{"compound": "Th₂MgC₂Cl₂", "space_group": "R-3m", "method": "r²SCAN+rVV10", "magnetic moment [μB/atom]": 0.00}
{"compound": "Na₂La₃PS₄", "space_group": "R-3m", "method": "r²SCAN", "magnetic moment [μB/atom]": 0.00}